Computed values

gas-phase dissociative electron attachment e⁻ + Mo(iPrCp)2H → Mo(iPrCp)H + iPrCp⁻
functional: PBE0-D3(BJ)//ωB97X-D3(BJ)
remark: not checked against measurements; a ground state's spin is unsure
thermochemical reaction threshold ΔE(0 K): 3.28 eV

an isolated pair of neutral Ga and Sb atoms, lowest electronic state found, spin-unrestricted
functional: scalar-relativistic r²SCAN
excess of α over β electrons at an interatomic distance of 0.3 Å: 0.00
excess of α over β electrons at an interatomic distance of 0.35 Å: 2
excess of α over β electrons at an interatomic distance of 0.45 Å: 2
excess of α over β electrons at an interatomic distance of 0.5 Å: 2
excess of α over β electrons at an interatomic distance of 0.6 Å: 0.00
excess of α over β electrons at an interatomic distance of 0.7 Å: 2

gas-phase reaction MoCl(NMe2)4 → MoCl(NMe2)3 + NMe2
functional: a collision-limit estimate on ωB97M(2)//PBE0-D3(BJ)
remark: not checked against measurements
upper bound on log10(k∞/s⁻¹) at 200 °C: -1.3
upper bound on log10(k∞/s⁻¹) at 300 °C: 2.3
upper bound on log10(k∞/s⁻¹) at 400 °C: 4.8

vacant O site near the interface of amorphous Al2O3 on bixbyite-phase In2O3(001), 7.2 Å into the bixbyite In2O3 from interface 2, total charge +1, reaction: H in the O vacancy → the vacancy + H on a nearby anion
functional: HSE
remark: one path at one site in one model; may include a change elsewhere in the stack; not checked against measurements
activation energy of the forward reaction: 1.51 eV
barrier height for the reverse reaction: 0.76 eV
reaction energy, ΔE: 0.75 eV